First-principles data

NaSSbSe (No. 10)
functional: PET-OMat-S (machine-learned potential)
remark: doubtful: the cell and its end members may not have kept one structure
energy of mixing from NaSbSe2 and NaSbS2 in the R-3m structure: 11.70 meV/atom

Na2Sb2Se3S (Pm)
functional: PBEsol+D3
remark: doubtful: it includes the strain energy of another functional's geometry
energy of mixing from NaSbSe2 and NaSbS2 in the R-3m structure: 14.73 meV/atom

Na₂S₃Sb₂Se (No. 6)
functional: CAM-B3LYP
remark: doubtful: it includes the strain energy of another functional's geometry
energy of mixing from NaSbSe2 and NaSbS2 in the R-3m structure: -23.45 meV/atom